Simulation summary

When Zn on Si's site near the interface of amorphous SiO2 on amorphous InGaZnO4 (1.1 Å into the amorphous SiO2 from interface 1, at a site bonded to 4 O) is calculated with TASK (remark: one site in one model; a metastable level in HSE06; includes a wider rearrangement of the stack; not converged with the cell's size; the same calculation in HSE06 missed its lab check), the thermodynamic charge-state transition energy (-1/-2) measured from the valence band top of amorphous InGaZnO4 is 0.24 eV.
We ran TASK on substitutional N on an O site with added F near the amorphous Al2O3/amorphous InGaZnO4 interface (0.2 Å into the amorphous InGaZnO4 from interface 1) (remark: one site in one model; a metastable level in HSE06; includes a wider rearrangement of the stack; an unsure charge correction; its depth differs with its charge; the same calculation in HSE06 missed its lab check) and found that its thermodynamic charge-state transition energy (+6/+5) measured from the valence band top of amorphous InGaZnO4 is 1.17 eV.